{"formula": "gaseous Al(C2H5)2Cl", "case": "N2 bath gas at 100 Pa, reactant at 10 Pa", "xc": "unimolecular rate theory on ωB97M-V//PBE0-D3(BJ)", "remark": "this method missed its lab check on main-group rates", "common logarithm of the total one-step unimolecular decomposition rate constant, in s⁻¹, at 100 °C": -7.2, "common logarithm of the total one-step unimolecular decomposition rate constant, in s⁻¹, at 200 °C": -3.0, "common logarithm of the total one-step unimolecular decomposition rate constant, in s⁻¹, at 300 °C": -0.1, "common logarithm of the total one-step unimolecular decomposition rate constant, in s⁻¹, at 400 °C": 1.8, "thermal decomposition temperature, defined by k = 0.01 s⁻¹ for total one-step unimolecular decomposition [°C]": 230}